AuAg [P-6m2], (11-20) surface, 4.4 Å film / DFT-PBE / electron work function: 4.85 eV